{"formula": "Hg₂InGa₂AlS₈", "sg": "C2/m, #12", "case": "(110)-oriented surface", "xc": "r2SCAN+rVV10", "semilocal EA [eV]": 5.03, "semilocal ionization energy [eV]": 6.38}
{"formula": "SiC", "sg": "Aem2, #39", "expt.": "SiC (phase not stated): electron mass = 0.6 m_e (mean value)", "xc": "r2SCAN, without spin-orbit coupling, over all directions", "electron effective mass m* [m_0]": 0.39}